GGA-PBEsol predicts that FeCd6 in Cmcm has a N(E) within ~0.4 eV of E_F of 0.599 states/eV per atom, a spin polarisation of the electronic states near the Fermi level of -49.45 % and a largest local spin magnetic moment μ_spin of 2.224 Bohr magnetons.

OFR2 gives a neutral C interstitial in BaSr2Mg in C2/m (32-atom cell) a N(E) within ~0.4 eV of E_F of 1.167 states/eV per atom.

r2SCAN+rVV10 gives the Si_C defect in monoclinic Ti₃TaC in C2/m, No. 12 (substitution level 1/6) a N(E) within ~0.4 eV of E_F of 0.941 states/eV per atom.

GGA-PBEsol gives Si substituting for Ni in L12 MnNi3 in Pm-3m (1 in 24) a N(E) within ~0.4 eV of E_F of 0.993 states/eV per atom, a spin polarisation of the electronic states near the Fermi level of 22.12 % and a largest local spin magnetic moment μ_spin of 3.133 Bohr magnetons.

r²SCAN gives the neutral V_Mn defect (site 1 of 2) in orthorhombic Mn₃FeNi₁₂ in Cmmm, No. 65 (32-site supercell) a N(E) within ~0.4 eV of E_F of 0.669 states/eV per atom, a spin polarisation of the electronic states near the Fermi level of -44.41 %, a net μ_spin per cell of 40 Bohr magnetons and a largest local spin magnetic moment μ_spin of 3.667 Bohr magnetons.

r²SCAN gives a neutral Al-on-La antisite (next to 2 Al, 6 Ga and 4 La) in La3Ga3Al in P-1 (28-atom cell) a N(E) within ~0.4 eV of E_F of 0.548 states/eV per atom.

vdW-DF3-opt1 gives the W_Ti defect in tetragonal TiNb₂TaC₄ in P4/mmm, No. 123 (x_W = 25%) a N(E) within ~0.4 eV of E_F of 0.349 states/eV per atom.

LDA gives V2Ru3 in I4/mmm a N(E) within ~0.4 eV of E_F of 0.932 states/eV per atom.

r²SCAN predicts that the neutral Hᵢ defect in monoclinic Ca₃Mg₇Zn₂ in C2/m, No. 12 (36-site supercell) (remark: doubtful: the cell, or its vacuum, may be too small for this result) has a N(E) within ~0.4 eV of E_F of 0.523 states/eV per atom.

SCAN+rVV10 predicts that monoclinic La₃Cu₂Zn₇ in C2/m, No. 12 has a N(E) within ~0.4 eV of E_F of 0.545 states/eV per atom.

r²SCAN gives the Ga_Sn defect in tetragonal MgCo₂Sn in P4/mmm, No. 123 (substitution level 1/8) (remark: doubtful) a N(E) within ~0.4 eV of E_F of 0.536 states/eV per atom, a spin polarisation of the electronic states near the Fermi level of 12.70 %, a net μ_spin per cell of 2.149 Bohr magnetons and a largest local spin magnetic moment μ_spin of 1.056 Bohr magnetons.

rev-vdW-DF2 gives 3R-TaS₂ in R3m, No. 160 a N(E) within ~0.4 eV of E_F of 0.648 states/eV per atom.

SOGGA11 gives the Fe_Co defect (site 1 of 2) in tetragonal Ti₃TaCo₈ in P4̄m2, No. 115 (x_Fe = 12.5%) a N(E) within ~0.4 eV of E_F of 1.429 states/eV per atom, a spin polarisation of the electronic states near the Fermi level of -5.30 %, a net μ_spin per cell of 1.579 Bohr magnetons and a largest local spin magnetic moment μ_spin of 0.851 Bohr magnetons.

HSE predicts that Na substituting for Al in NiAs-type AlAs in P63/mmc (4.17% Na) has a N(E) within ~0.4 eV of E_F of 0.234 states/eV per atom.

mBEEF predicts that Pd2Ni2GeSi in P4mm has a N(E) within ~0.4 eV of E_F of 0.197 states/eV per atom.

SCAN+rVV10 predicts that the Zr_Ti defect in trigonal TiPdTe₄ in P3̄m1, No. 164 (substitution level 1/4) has a N(E) within ~0.4 eV of E_F of 0.545 states/eV per atom.

GGA-PBEsol gives hexagonal Mg₄IrNiIn₂ in P6̄m2, No. 187 a N(E) within ~0.4 eV of E_F of 0.477 states/eV per atom.

rVV10 gives the Se_S defect (site 2 of 4) in hexagonal Nb₂MoVS₈ in P6̄m2, No. 187 (substitution level 1/24) a N(E) within ~0.4 eV of E_F of 0.495 states/eV per atom, a spin polarisation of the electronic states near the Fermi level of -7.08 %, a net μ_spin per cell of 3.177 Bohr magnetons and a largest local spin magnetic moment μ_spin of 0.882 Bohr magnetons.

HSE gives the W_Hf defect in rhombohedral Al₄Hf₂NbC₆ in R3̄m, No. 166 (substitution level 1/8) a N(E) within ~0.4 eV of E_F of 0.134 states/eV per atom.

r²SCAN gives the Mg_Mn defect in hexagonal Mn₃Fe₂Si₃ in P6₃/mcm, No. 193 (substitution level 1/12) a N(E) within ~0.4 eV of E_F of 0.520 states/eV per atom, a spin polarisation of the electronic states near the Fermi level of -36.74 %, a net μ_spin per cell of 42.99 Bohr magnetons and a largest local spin magnetic moment μ_spin of 3.276 Bohr magnetons.

MS-B86bl predicts that the P_N defect in hexagonal Sc₄SnBiN₂ in P6̄m2, No. 187 (substitution level 1/8) has a N(E) within ~0.4 eV of E_F of 0.435 states/eV per atom.

SG4 predicts that the neutral Si_Mo defect in tetragonal MoSi in P4/nmm, No. 129 (32-site supercell) has a N(E) within ~0.4 eV of E_F of 0.369 states/eV per atom.

BEEF-vdW gives Zr substituting for Hf in HfTaB4 in P6/mmm (1 in 4) (remark: doubtful) a N(E) within ~0.4 eV of E_F of 0.246 states/eV per atom.

GGA-PBEsol predicts that Hf substituting for Sc (6-fold site) in Sc2Ir in Fd-3m (1 in 16) has a N(E) within ~0.4 eV of E_F of 0.788 states/eV per atom.